## gaseous [La(SiH3)3]2
PBE0-D3(BJ) results
remark: a species has a lower, rearranged form
shortest center-to-ligand La-Si distance: 2.897 angstrom
longest lanthanum-silicon distance from centre to ligand: 3.052 angstrom
IAO charge on the central La: 0.51 e
QTAIM atomic charge q(La) at the central atom: 1.52 e
separation of the two central atoms: 3.676 angstrom

## CH3C(CH)CH2* dissociation to CH2C(CH)CH2* + H* on the IrAl(110) surface exposing both Al and Ir
rev-vdW-DF2 results
remark: this method missed its lab check
activation energy (E_a) relative to the adsorbed reactant state: 0.86 eV